DFT results

## Ba4ZnCuH12 (Cmmm)
DFT (r2SCAN) results
N(E) within ~0.4 eV of EF: 0.128 states/eV per atom